DFT results

interstitial O at the asymmetric 52.2° grain boundary (3 -4 0)/(2 -11 10) (Σ75) in bcc Mo, site ranked 3 of 142 from the most stable by a learned potential, 0.67 solute atoms per nm²
functional: r²SCAN + Landauer transport
remark: this method missed its lab check on pure metals' clean boundaries
ΔγGB (specific resistance change from the clean GB): 0.023 fΩ m²
RA product: 0.967 fΩ m²
mean probability of electron backscattering into the (3 -4 0) grain for incidence from that grain: 53.6 %
mean probability of electron backscattering into the (2 -11 10) grain for incidence from that grain: 52.9 %
Landauer–Büttiker conductance per unit area: 0.5505 ×10¹⁵ S/m²

Si at the Σ5 [001] symmetric tilt grain boundary with (310) boundary plane in fcc Cu, replacing Cu, 4.95 solute atoms per nm²
functional: PBEsol + Landauer transport
remark: the same calculation in r2SCAN missed its lab check on pure metals' clean boundaries; may not be converged
ΔγGB (specific resistance change from the clean GB): 0.253 fΩ m²
RA product: 0.404 fΩ m²
mean electron reflection probability: 31.7 %
Landauer–Büttiker conductance per unit area: 0.7833 ×10¹⁵ S/m²

symmetric Σ5 [001] tilt grain boundary on the (310) plane of CsCl-type RuAl containing S in place of Al, solute coverage 3.55 atoms/nm²
functional: r²SCAN + Landauer transport
remark: this method missed its lab check on pure metals' clean boundaries; may not be converged
ΔγGB (specific resistance change from the clean GB): 0.13 fΩ m²
RA product: 2.52 fΩ m²
mean electron reflection probability: 76.7 %
Landauer–Büttiker conductance per unit area: 0.3045 ×10¹⁵ S/m²

interstitial O at the asymmetric 35.4° grain boundary (1 -4 1)/(-11 -4 5) (Σ27) in fcc Rh, site ranked 1 of 146 from the most stable by a learned potential, 1.09 solute atoms per nm²
functional: LAK + Landauer transport
remark: the same calculation in r2SCAN missed its lab check on pure metals' clean boundaries
ΔγGB (specific resistance change from the clean GB): -0.002 fΩ m²
RA product: 0.430 fΩ m²
mean probability of electron backscattering into the (1 -4 1) grain for incidence from that grain: 50.8 %
mean probability of electron backscattering into the (-11 -4 5) grain for incidence from that grain: 50.3 %
Landauer–Büttiker conductance per unit area: 1.176 ×10¹⁵ S/m²

Ti-doped (11-22)[1-100] symmetric tilt grain boundary in hcp Ru, replacing Ru, 1.06 solute atoms per nm²
functional: r²SCAN + Landauer transport
remark: this method missed its lab check on pure metals' clean boundaries; may not be converged
ΔγGB (specific resistance change from the clean GB): 0.069 fΩ m²
RA product: 0.461 fΩ m²
mean electron reflection probability: 43.7 %
Landauer–Büttiker conductance per unit area: 0.9467 ×10¹⁵ S/m²

interstitial O at the Σ5 (310)[001] symmetric tilt grain boundary in fluorite CoSi2, solute coverage 1.12 atoms/nm²
functional: PBEsol + Landauer transport
remark: the same calculation in r2SCAN missed its lab check on pure metals' clean boundaries; a lower structure may exist; may not be converged
ΔγGB (specific resistance change from the clean GB): -0.040 fΩ m²
RA product: 2.19 fΩ m²
mean electron reflection probability: 63.9 %
Landauer–Büttiker conductance per unit area: 0.2922 ×10¹⁵ S/m²

fcc Ir Σ9 (221)[1-10] symmetrical tilt grain boundary containing Mn, replacing Ir, 2.25 solute atoms per nm²
functional: PBEsol + Landauer transport
remark: the same calculation in r2SCAN missed its lab check on pure metals' clean boundaries; what a magnetic solute adds depends strongly on the functional; may not be converged
ΔγGB (specific resistance change from the clean GB): 0.086 fΩ m²
RA product: 0.696 fΩ m²
mean electron reflection probability: 57.9 %
Landauer–Büttiker conductance per unit area: 0.8324 ×10¹⁵ S/m²

interstitial O at the Σ3 (111)[1-10] STGB in CsCl-structured NiAl, solute coverage 3.52 atoms/nm²
functional: PBEsol + Landauer transport
remark: the same calculation in r2SCAN missed its lab check on pure metals' clean boundaries; may not be converged
ΔγGB (specific resistance change from the clean GB): 0.184 fΩ m²
RA product: 0.863 fΩ m²
mean electron reflection probability: 48.3 %
Landauer–Büttiker conductance per unit area: 0.5601 ×10¹⁵ S/m²